DFT results

WCl₅ on an otherwise clean Al(111) surface, coverage 0.91 per nm², intact
functional: rev-vdW-DF2
remark: the same calculation in r2SCAN+rVV10 missed its lab check
binding energy to the surface (negative if bound): -2.94 eV

SiH₃CH₃ adsorbate on the Si-terminated (111) surface of CoSi₂ precovered with 3.4 C₂H₅C₅H₄ per nm², 1.49 nm² cell
functional: rev-vdW-DF2
remark: this method missed its lab check on clean surfaces; the layer has a lower arrangement that the search missed
ΔE_ads (negative for stable adsorption): -0.32 eV